Calculated properties

With rev-vdW-DF2//r²SCAN+rVV10, we obtain for the reaction O-[C5H13O2Si]* + MoCl5 → O-MoCl4* + [C5H13O2Si]Cl at a full inhibitor layer of trimethoxy(propyl)silane (bound by Si(nPr)(OMe)3 + H* → SiC5H13O2* + CH4O; 2.0 per nm²) on non-crystalline TiO2 with 4.1 surface OH groups per square nanometer (1.46 nm² cell) (remark: not checked against measurements; an unconfirmed saddle; one patch of a glass that a learned potential made) an energy of the transition state with respect to the separated reactants of 0.82 eV and an energy barrier with respect to the adsorbed state of 1.51 eV. With optB88-vdW//r²SCAN+rVV10, we obtain for the reaction O-H* + Ru(dmpd)2 → O-Ru(dmpd)* + Hdmpd (Ru(dmpd)2 = bis(2,4-dimethylpentadienyl)ruthenium) at a full inhibitor layer of bis(dimethylamino)dimethylsilane (bound by SiMe2(NMe2)2 + H* → SiC4H12N* + C2H7N; 2.1 per nm²) on amorphous SiO2 with 4.1 OH per nm² (1.45 nm² cell) (remark: not checked against measurements; from a constrained structure, not a true saddle; one patch of a glass that a learned potential made; the slab has a lower form) an energy of the transition state with respect to the separated reactants of 0.61 eV, an energy barrier with respect to the adsorbed state of 1.81 eV and a change in transition-state energy due to the inhibitor (inhibited − uninhibited, most favorable site on each) of 0.88 eV. Calculations on the reaction Hf(NEtMe)4 → C12H31HfN4* + H* (by C-H scission; Hf(NEtMe)4 = tetrakis(ethylmethylamido)hafnium) at a full inhibitor layer of acetylacetone (enol) (bound by Hacac → C5H7O2* + ½ H2; 2.5 per nm²) on pristine Ru(0001) (1.57 nm² cell) with r²SCAN+rVV10 (remark: not checked against measurements; an unconfirmed saddle; the inhibitors move aside, over an unknown barrier) yield an energy of the transition state with respect to the separated reactants of 0.60 eV, an energy barrier with respect to the adsorbed state of 1.75 eV and a change in transition-state energy due to the inhibitor (inhibited − uninhibited, most favorable site on each) of 4.05 eV. Calculations on the reaction [C6H13S]* + Mo(CO)6 → [C6H13S]Mo(CO)5* + CO at a full inhibitor layer of hexanethiol (bound by HexSH → C6H13S* + ½ H2; 6.1 per nm²), less one molecule per cell, on pristine W(110) (1.48 nm² cell) with optB88-vdW//r²SCAN+rVV10 (remark: not checked against measurements; a lower path may exist; from a constrained structure, not a true saddle; the reference layer relaxed to a lower form; the top may be a constrained point on the way into the layer) yield an energy of the transition state with respect to the separated reactants of 2.71 eV. Calculations on the reaction N-H* + Mo(NMe2)4 → N-Mo(NMe2)3* + HNMe2 (Mo(NMe2)4 = tetrakis(dimethylamido)molybdenum) at a full inhibitor layer of acetic acid (bound by AcOH + NH2* → C2H3O2* + NH3; 4.3 per nm²) on a-Si3N4 surface bearing 4.3 NH2 groups and 4.3 NH groups per nm² (1.16 nm² cell) with HSE06-D3(BJ)//r²SCAN+rVV10 (remark: not checked against measurements; its edge-sharing tetrahedra may be unusually reactive; one patch of a glass that a learned potential made; the slab has a lower form) yield an energy of the transition state with respect to the separated reactants of 1.45 eV, an energy barrier with respect to the adsorbed state of 2.19 eV and a change in transition-state energy due to the inhibitor (inhibited − uninhibited, most favorable site on each) of 1.65 eV. Calculations on the reaction [C2H3O2]* + Hf(NMe2)4 → NMe2* + [C2H3O2]Hf(NMe2)3* (Hf(NMe2)4 = tetrakis(dimethylamido)hafnium) at a full inhibitor layer of acetic acid (bound by AcOH → C2H3O2* + ½ H2; 5.6 per nm²) on TiN (100), bare (1.78 nm² cell) with optB88-vdW//r²SCAN+rVV10 (remark: not checked against measurements; from a constrained structure, not a true saddle) yield an energy of the transition state with respect to the separated reactants of 2.68 eV. With rev-vdW-DF2//r²SCAN+rVV10, we obtain for the reaction [CH3O3S]* + MoCl5 → Cl* + [CH3O3S]MoCl4* at a full inhibitor layer of methanesulfonic acid (bound by MeSO3H → CH3SO3* + ½ H2; 5.9 per nm²), less one molecule per cell, on bare Mo(110) (1.54 nm² cell) (remark: not checked against measurements; the reference layer relaxed to a lower form; the top may be a constrained point on the way into the layer) an energy of the transition state with respect to the separated reactants of -0.53 eV. With r²SCAN+rVV10, we obtain for the reaction Se-Se + HF → Se-F + H-Se of one molecule with one Se-Se bond in amorphous-phase GeSe2 (lowest found in a search over such bonds) (remark: barely checked against measurements; a learned potential made the glass; probably about 0.2 eV too low, to judge by coupled cluster on molecules) a relative TS energy ΔETS (w.r.t. the gas-phase reactant and guest-free glass) of 0.87 eV. Calculations on the reaction O-H* + AlMe2(OiPr) → O-AlMe2* + iPrOH (AlMe2(OiPr) = isopropoxodimethylaluminium) at a full inhibitor layer of bis(dimethylamino)dimethylsilane (bound by SiMe2(NMe2)2 + H* → SiC4H12N* + C2H7N; 1.8 per nm²), less one molecule per cell, on non-crystalline Al2O3 with 7.2 surface OH groups per square nanometer (1.11 nm² cell) with r²SCAN+rVV10 (remark: not checked against measurements; one patch of a glass that a learned potential made; the slab has a lower form) yield an energy of the transition state with respect to the separated reactants of -1.65 eV, an energy barrier with respect to the adsorbed state of 0.86 eV, a change in transition-state energy due to the inhibitor (inhibited − uninhibited, most favorable site on each) of 0.76 eV, a reaction energy from the separated reactants to the adsorbed products of -2.13 eV and a reaction energy to the fully separated products, referenced to the separated reactants of -1.09 eV. Calculations on the reaction Hf(NMe2)4 → Hf(NMe2)3* + NMe2* (Hf(NMe2)4 = tetrakis(dimethylamido)hafnium) at a full inhibitor layer of methanethiol (bound by MeSH → CH3S* + ½ H2; 6.1 per nm²) on pristine Cu(111) (1.48 nm² cell) with rev-vdW-DF2//r²SCAN+rVV10 (remark: not checked against measurements; a surface atom is drawn up, over an unknown barrier; an unconfirmed saddle) yield an energy of the transition state with respect to the separated reactants of 1.55 eV and an energy barrier with respect to the adsorbed state of 2.14 eV. With PBE0-D3(BJ) on r²SCAN+rVV10 geometries, we obtain for the reaction Si-N + H2 → Si-H + H-N of one molecule with one Si-N bond in amorphous-phase Si2N2O (mean over 3 typical bonds) (remark: barely checked against measurements; a learned potential made the glass; probably about 0.2 eV too low, to judge by coupled cluster on molecules; at some sites the attacked bond doesn't fully break) a relative TS energy ΔETS (w.r.t. the gas-phase reactant and guest-free glass) of 2.70 eV and an activation energy relative to the molecule's lowest-energy state next to the bond of 2.24 eV. Calculations on the reaction Si-Si + HCl → Si-Cl + H-Si of one molecule with one Si-Si bond in a-SiC:H (42 at.% H, Si40C44H60) (mean over 3 typical bonds) with r²SCAN+rVV10 (remark: barely checked against measurements; the glass is a bond-switching model; probably about 0.2 eV too low, to judge by coupled cluster on molecules; many such bonds gave no path) yield a relative TS energy ΔETS (w.r.t. the gas-phase reactant and guest-free glass) of 1.62 eV and an activation energy relative to the molecule's lowest-energy state next to the bond of 1.50 eV. Calculations on the reaction Ru(tmm)(CO)3 → Ru(tmm)(CO)2* + CO (Ru(tmm)(CO)3 = tricarbonyl(trimethylenemethane)ruthenium) at a full inhibitor layer of acetylacetone (enol) (bound by Hacac + OH* → C5H7O2* + H2O; 3.3 per nm²) on non-crystalline HfO2 with 6.7 surface OH groups per square nanometer (1.19 nm² cell) with optB88-vdW//r²SCAN+rVV10 (remark: not checked against measurements; from a constrained structure, not a true saddle; one patch of a glass that a learned potential made) yield an energy of the transition state with respect to the separated reactants of 3.38 eV, an energy barrier with respect to the adsorbed state of 4.11 eV and a change in transition-state energy due to the inhibitor (inhibited − uninhibited, most favorable site on each) of 2.81 eV. With r²SCAN on r²SCAN+rVV10 geometries, we obtain for the reaction Si-O + HF → Si-F + H-O of one molecule with one Si-O bond in a-SiOₓ (x = 1.5, Si44O66 model) (lowest found in a search over such bonds) (remark: barely checked against measurements; the glass is a bond-switching model; probably about 0.2 eV too low, to judge by coupled cluster on molecules) a relative TS energy ΔETS (w.r.t. the gas-phase reactant and guest-free glass) of 0.35 eV.